Calculated properties

According to r2SCAN with hybrid band edges, the interface between Al₀.₈Ca₀.₂O₁.₂N₀.₁₃ and GaN (remark: a learned potential made the glass) has a hole barrier of 0.774 eV.

According to r2SCAN+rVV10 with HSE06 band edges, BaSnO₃(110) (Pm3̄m) on a BaTiF₆(011̄2) (R3̄m) substrate has a valence offset (film less substrate) of 3.44 eV and a conduction offset (film less substrate) of -0.61 eV.

At the r2SCAN+rVV10 with HSE06 band edges level, a PdCoO₂(011̄2) (R3̄m) contact on As₂Se₃(010) (P2₁/c) (remark: this method failed a lab check: a barrier's change between two metals on one substrate) shows an electron barrier of 1.03 eV and a hole barrier of 0.94 eV.

According to HSE06, Mg in place of Ga at the interface of HfN(111) on GaN(0001) (2.85×10¹⁴ per cm²) (remark: another sort of site lies lower; the cell has a built-in field; a lone dopant may differ; an idealized interface; the same calculation in r2SCAN failed its lab check on Si and Ge) has an electron barrier of 2.00 eV and a hole barrier of 1.20 eV.

According to r2SCAN with hybrid band edges, the interface between MgSrO₂ and 4H-SiC (remark: a learned potential made the glass) has a hole barrier of 2.223 eV.

According to HSE06 + spin-orbit coupling, In0.75Al0.25As0.4375P0.5625/InP on InP(001) has an electron barrier from the first layer into the second of -0.128 eV, a hole barrier from the first layer into the second of 0.097 eV, a computed first layer's gap of 1.415 eV and a computed second layer's gap of 1.384 eV.

At the r2SCAN+rVV10 level, a film of ZrO₂(110) (Fm3̄m) on BN(110) (F4̄3m) shows a work of separation of 2.45 J/m², a shortest distance across of 1.53 Å and an interface dipole of -2.72 eV.

According to r2SCAN+rVV10 with HSE06 band edges, In₄Sn₃O₁₂(001) (P1̄) on a CdAs₂(100) (I4₁22) substrate has a valence offset (film less substrate) of -2.89 eV and a conduction offset (film less substrate) of -1.02 eV.

According to r2SCAN, the interface between B₀.₆Sc₀.₄O₁.₅ and 4H-SiC (remark: a learned potential made the glass) has an insulator density of 2.461 g/cm³ and an insulator's optical permittivity of 2.789.

According to r2SCAN+rVV10, Fm-3m VN(100) on R-3m LiCoO2(10-14) has a shortest distance across of 1.94 Å and an interface dipole of 0.46 eV.

According to r2SCAN+rVV10, monolayer InSe stacked on monolayer WSe₂ has a binding energy of 14.25 meV/Å², a spacing of 3.533 Å and an interface dipole of 0.043 eV.

At the r2SCAN+rVV10 level, P-3m1 Sb2Te(0001) on Pca21 HfO2(100) (remark: this method failed a lab check: work of separation) shows a work of separation of 0.41 J/m².

According to r2SCAN+rVV10, a film of Pd₁₃Te₃(100) (Fd3̄m) on PbSe(100) (Fm3̄m) (remark: this method failed a lab check: work of separation) has a work of separation of 1.47 J/m².

According to HSE06 + spin-orbit coupling, the junction between ZnTe0.9375S0.0625 and CdSe0.625S0.375, pseudomorphic on ZnTe0.9375S0.0625(001) has an electron barrier from the first layer into the second of -1.273 eV, a hole barrier from the first layer into the second of 0.914 eV, a computed first layer's gap of 1.942 eV and a computed second layer's gap of 1.583 eV.

According to r2SCAN with HSE06 band edges, the ErSb–Si(110) interface (remark: this method failed its lab check; 4f levels left out) has an electron barrier of 0.62 eV and a hole barrier of 0.50 eV.

According to HSE06 + spin-orbit coupling, the junction between Zn₀.₈₇₅Hg₀.₁₂₅Se and ZnSe₀.₆₈₇₅S₀.₃₁₂₅, pseudomorphic on ZnSe(110) has an electron barrier from the first layer into the second of 0.241 eV, a hole barrier from the first layer into the second of 0.296 eV, a computed first layer's gap of 1.851 eV and a computed second layer's gap of 2.388 eV.

According to r2SCAN+rVV10 with HSE06 band edges, InF₃(011̄2) (R3̄c) on a MgNb₂O₆(100) (Pbcn) substrate has a valence offset (film less substrate) of -3.28 eV and a conduction offset (film less substrate) of -2.02 eV.

According to r2SCAN, Cr3Ge on Cd2SeTe(001) has an interface energy of 1.21 J/m².

At the r2SCAN+rVV10 level, a film of NiMnSb(111) (F4̄3m) on SrF₂(111) (Fm3̄m) shows a shortest distance across of 2.07 Å and an interface dipole of 1.21 eV.

At the r2SCAN+rVV10 with HSE06 band edges level, CuGaSe₂(110) (I4̄2d) on a BeTe(110) (F4̄3m) substrate (remark: this method missed its lab check) shows a conduction offset (film less substrate) of -1.14 eV.

At the r2SCAN with HSE06 band edges level, the Pt₂Si–CdZnTe₂(110) interface (remark: this method failed a lab check: a barrier's change between two contacts on one III–V crystal; this method failed a lab check: a barrier's change between two nitrides or other such compounds on Si or Ge) shows an electron barrier of 0.62 eV and a hole barrier of 0.86 eV.

According to r2SCAN+rVV10, a film of PdTe(101̄1) (P6₃/mmc) on CdSe(101̄0) (P6₃mc) (remark: this method failed a lab check: work of separation) has a work of separation of 0.60 J/m².

At the r2SCAN+rVV10 level, BeTe(110) (F4̄3m) on a Si₃Ge(112) (P4̄m2) [diamond structure (110)] substrate (remark: not checked against measurements) shows a valence offset (film less substrate) of -0.50 eV and a conduction offset (film less substrate) of 1.08 eV.

At the r2SCAN with HSE06 band edges level, the TaPt₃–β-Ga₂O₃(100) interface (remark: this method failed its lab check) shows an electron barrier of 0.94 eV and a hole barrier of 3.25 eV.

According to r2SCAN+rVV10, Ga(010) on a B₂O₃(011̄1) substrate (remark: this method failed a lab check: a work of adhesion's change between two substrates) has a work of separation of 0.22 J/m², a work of adhesion (at most twice the metal's surface energy) of 0.22 J/m² and a contact angle of 146 degrees.

At the r2SCAN+rVV10 level, Rh(111) on a NiSi(111) substrate shows a spacing of 1.58 Å.

At the r2SCAN+rVV10 level, a film of ScPd₃(100) (Pm3̄m) on Nb₂C(011) (Pnma) shows a work of separation of 3.32 J/m², a shortest distance across of 2.13 Å and a contact potential of 0.85 eV.

At the r2SCAN level, amorphous Si0.6Y0.4O1.8 on 3C-SiC (remark: a learned potential made the glass; this method failed its lab check) shows an insulator density of 3.371 g/cm³ and an insulator's optical permittivity of 2.728.

At the r2SCAN+rVV10 level, a film of SrZrO₃(101) (Pnma) on Si(100) (Fd3̄m) shows a shortest distance across of 1.69 Å and an interface dipole of -1.94 eV.

At the r2SCAN with hybrid band edges level, the interface between B₀.₈Hf₀.₂O₁.₆ and GaN (remark: a learned potential made the glass; this method failed a lab check: barrier for electrons) shows an electron barrier of 4.123 eV.

At the r2SCAN+rVV10 level, Fm-3m BaF2(111) on monolayer MoS2 (remark: an idealized interface; this method failed its lab check) shows an inverse interface capacitance with relaxed ions of 6.2 m²/F and an added equivalent oxide thickness with relaxed ions of 2.2 Å.

At the r2SCAN+rVV10 level, Cmc21 WP2(010) on I41/amd GdVO4(110) (remark: this method failed a lab check: work of separation) shows a work of separation of 0.88 J/m².